Simulation summary

| formula | space group | method | result |
|---|---|---|---|
| imiterite (Ag2HgS2) | P21/c | r²SCAN | Ag 4d electron count per atom (filled states) 9.8; barycentre of the filled part of the Ag 4d band referenced to the valence band edge Ev -3.17 eV; Hg 5d electron count per atom (filled states) 9.9; barycentre of the filled part of the Hg 5d band referenced to the valence band edge Ev -6.78 eV; S 3p electron count per atom (filled states) 4.9; barycentre of the filled part of the S 3p band referenced to the valence band edge Ev -2.64 eV |
| ZrTi2AuN | P4/mmm | r²SCAN | N 2p electron count per atom (filled states) 4.2; centroid of the occupied N 2p PDOS (EF = 0) -5.26 eV |
| Ti2Pd2Au2InAl | P-4m2 | r²SCAN | In 5s electron count per atom (filled states) 1.2; centroid of the occupied In 5s PDOS (EF = 0) -6.59 eV; In 5p electron count per atom (filled states) 2.6; centroid of the occupied In 5p PDOS (EF = 0) -3.43 eV; Al 3p electron count per atom (filled states) 2.6; centroid of the occupied Al 3p PDOS (EF = 0) -3.74 eV |
| AuGeTe | P21/c | r2SCAN+rVV10 | Au 5d electron count per atom (filled states) 9.6; centroid of the occupied Au 5d PDOS (EF = 0) -4.92 eV; Ge 4s electron count per atom (filled states) 1.7; centroid of the occupied Ge 4s PDOS (EF = 0) -8.33 eV; Ge 4p electron count per atom (filled states) 2.5; centroid of the occupied Ge 4p PDOS (EF = 0) -3.91 eV |
| AuLa2Si | P2_1/m | r²SCAN | La 5d electron count per atom (filled states) 2.1; centroid of the occupied La 5d PDOS (EF = 0) -2.09 eV; La 4f electron count per atom (filled states) 0.2; centroid of the occupied La 4f PDOS (EF = 0) -1.70 eV; Au 5d electron count per atom (filled states) 9.5; centroid of the occupied Au 5d PDOS (EF = 0) -5.08 eV |
| C4Mn16Si | C2/m | r²SCAN | Mn 3d electron count per atom (filled states) 5.7; centroid of the occupied Mn 3d PDOS (EF = 0) -2.90 eV; Si 3p electron count per atom (filled states) 3.4; centroid of the occupied Si 3p PDOS (EF = 0) -4.39 eV; C 2p electron count per atom (filled states) 3.6; centroid of the occupied C 2p PDOS (EF = 0) -4.94 eV |
| Bi2GaY6 | P-62m | r2SCAN+rVV10 | Bi 6s electron count per atom (filled states) 1.6; centroid of the occupied Bi 6s PDOS (EF = 0) -11.67 eV; Bi 6p electron count per atom (filled states) 3.8; centroid of the occupied Bi 6p PDOS (EF = 0) -3.29 eV |
| La8NiSn2 | C2/m | r²SCAN | Sn 5s electron count per atom (filled states) 1.3; centroid of the occupied Sn 5s PDOS (EF = 0) -7.25 eV; Sn 5p electron count per atom (filled states) 2.8; centroid of the occupied Sn 5p PDOS (EF = 0) -2.03 eV |
| Ba3Fe2O9Zr | P-3m1 | r2SCAN+U | Ba 5p electron count per atom (filled states) 5.9; centroid of the occupied Ba 5p PDOS (EF = 0) -10.19 eV; Fe 3d electron count per atom (filled states) 5.6; centroid of the occupied Fe 3d PDOS (EF = 0) -5.74 eV; Zr 4d electron count per atom (filled states) 1.9; centroid of the occupied Zr 4d PDOS (EF = 0) -3.05 eV |
| Pd4Sn2Sr | P4_2/mnm | r²SCAN | Pd 4d electron count per atom (filled states) 9.4; centroid of the occupied Pd 4d PDOS (EF = 0) -2.97 eV; Sn 5s electron count per atom (filled states) 1.5; centroid of the occupied Sn 5s PDOS (EF = 0) -7.84 eV; Sn 5p electron count per atom (filled states) 2.8; centroid of the occupied Sn 5p PDOS (EF = 0) -3.14 eV |
| Fe2Pt5Ge | Pbam | r²SCAN | Ge 4p electron count per atom (filled states) 2.9; centroid of the occupied Ge 4p PDOS (EF = 0) -5.49 eV |
| Au3Ba2MgSn4 | P-4m2 | r²SCAN | Ba 5p electron count per atom (filled states) 6.0; centroid of the occupied Ba 5p PDOS (EF = 0) -13.71 eV; Au 5d electron count per atom (filled states) 9.7; centroid of the occupied Au 5d PDOS (EF = 0) -4.79 eV; Sn 5s electron count per atom (filled states) 1.7; centroid of the occupied Sn 5s PDOS (EF = 0) -7.21 eV |
| Co2MgY2 | C2/c | r²SCAN | Y 4d electron count per atom (filled states) 2.2; centroid of the occupied Y 4d PDOS (EF = 0) -1.74 eV; Co 3d electron count per atom (filled states) 7.9; centroid of the occupied Co 3d PDOS (EF = 0) -1.91 eV |
| IPdTe | P4_2/mmc | r2SCAN+rVV10 | Pd 4d electron count per atom (filled states) 9.1; centroid of the occupied Pd 4d PDOS (EF = 0) -3.80 eV; Te 5s electron count per atom (filled states) 1.9; centroid of the occupied Te 5s PDOS (EF = 0) -12.00 eV; Te 5p electron count per atom (filled states) 4.0; centroid of the occupied Te 5p PDOS (EF = 0) -3.79 eV |
| Ni2IrGa | P4/mmm | r²SCAN | Ga 4p electron count per atom (filled states) 2.4; centroid of the occupied Ga 4p PDOS (EF = 0) -4.53 eV |
| Co2Hf2Si | Cmmm | r²SCAN | Hf 5d electron count per atom (filled states) 3.1; centroid of the occupied Hf 5d PDOS (EF = 0) -2.59 eV; Co 3d electron count per atom (filled states) 7.9; centroid of the occupied Co 3d PDOS (EF = 0) -2.20 eV; Si 3p electron count per atom (filled states) 3.0; centroid of the occupied Si 3p PDOS (EF = 0) -3.41 eV |